DFT results

compound, system, theory, remark, "mean initial-state O 1s binding-energy shift (of the 4 bonded to 2 In and 1 Zn, relative to the mean of all) [eV]", "mean initial-state O 1s binding-energy shift (of the 6 bonded to 2 In and 2 Zn, relative to the mean of all) [eV]", "mean initial-state O 1s binding-energy shift (of the 5 bonded to 3 In and 1 Ga, relative to the mean of all) [eV]", "mean initial-state O 1s binding-energy shift (of the 4 bonded to 3 In and 1 Zn, relative to the mean of all) [eV]", "mean initial-state O 1s binding-energy shift (of the 7 bonded to 1 In and 2 Ga, relative to the mean of all) [eV]", "mean initial-state O 1s binding-energy shift (of the 5 bonded to 1 In, 2 Ga and 1 Zn, relative to the mean of all) [eV]"
amorphous InGaZnO4 (cooled at 3 K/ps), "96 O atoms, defect-free, quenched sample 8", r2SCAN, not checked against measurements; a learned potential made the glass, -0.43, -0.03, 0.28, -0.01, -0.09, 0.34